Simulation summary

## CaY2Au2AgIn3 (Imm2)
N12 results
calculated VBM–CBM gap: 0.00 eV

## ordered MnGa0.25Al0.75 (Pmmm)
PBEsol results
D(E) averaged from about 0.4 eV below to about 0.4 eV above EF: 0.574 states/eV per atom
spin polarisation in the vicinity of the Fermi level: -38.70 %
maximum local spin moment: 2.385 μ_B

## VWIr2 (P4/mmm), neutral Ir_V, 32-atom cell
r²SCAN+SOC results
D(E) averaged from about 0.4 eV below to about 0.4 eV above EF: 0.672 states/eV per atom

## Hf2AlB6, (10-10) film, about 9 Å thick ({11-20} on the underlying hexagonal axes), with Zr for the outermost Hf
HSE06 results
remark: doubtful
D(E) averaged from about 0.2 eV below to about 0.2 eV above EF: 0.264 states/eV per atom

## KB2TaO6 (Pmn21), P substituting for O (site 2 of 4), 1 in 24
r²SCAN results
total spin magnetic moment of the cell: 1 μ_B
maximum local spin moment: 0.510 μ_B

## Li2CoGeS4 (Pc), neutral Li_Ge, 32-atom cell, from the pure elements
r²SCAN+rVV10 results
ΔEf: 2.02 eV

## Ga4AlP2As3 (Imm2), Bi substituting for As (site 2 of 3), 1 in 15
HSE06 results
remark: doubtful: it includes the strain energy of another functional's geometry
substitutional energy: 1.58 eV

## HgZnSSe (Pm), (010) slab, 10.1 Å film
HSE06 results
mean nearest-neighbour distance: 2.402 Å
slab thickness between the outermost nuclei: 8.411 Å
shortest nearest-neighbor distance: 2.269 Å

## Hf3Co2Cu (P4/mmm), (110) slab, 6.7 Å film
HSE06 results
D(E) averaged from about 0.2 eV below to about 0.2 eV above EF: 0.456 states/eV per atom

## TaCo2Al5 (I4/mmm)
HSE06 results
remark: doubtful: it includes the strain energy of another functional's geometry
formation energy from the elements: -0.41 eV per atom

## luzonite Cu3AsS4, Cd_As, 1 in 4
PBEsol results
D(E) averaged from about 0.4 eV below to about 0.4 eV above EF: 0.444 states/eV per atom

## BiAs3Se3O4 (Amm2)
r²SCAN results
ρ: 6.427 g cm⁻³
mean nearest-neighbour distance: 2.213 Å
length of lattice vector a: 7.998 Å
length of lattice vector b: 3.610 Å
lattice parameter c: 13.15 Å
mean separation ⟨d⟩ between bismuth and its 4 closest neighbors: 2.315 Å

## Ba2SnSiGe2 (Pc)
PET-OMat-S (machine-learned potential) results
average volume per atom: 30.1 Å3/atom

## Pb2CdSeTe2 (Imm2)
r²SCAN results
average volume per atom: 30.8 Å3/atom

## PdNi2Sn (P4/mmm)
r²SCAN results
formation energy from the elements: -0.21 eV per atom

## D022 VAl3 (I4/mmm), Pd substituting for V, 1 in 9
mBEEF results
D(E) averaged from about 0.4 eV below to about 0.4 eV above EF: 0.233 states/eV per atom